An O atom (bonded to 2 In and 2 Zn; 3.22 Å from the defect) at an O vacancy holding one H (charge -1; as H on metal; the missing O was bonded to 3 In and 1 Ga; nearest metals In at 1.6 Å, In at 1.8 Å, In at 2.2 Å, Zn at 3.5 Å and Ga at 3.6 Å) in amorphous InGaZnO4 was studied in r2SCAN (remark: such values missed their lab check; a learned potential made the glass; metals trap two of the electrons, and in HSE06 such forms are almost never as stable as charge +1), where its quadrupole coupling C_Q of ¹⁷O equals -2.38 MHz and its field-gradient asymmetry η equals 0.66.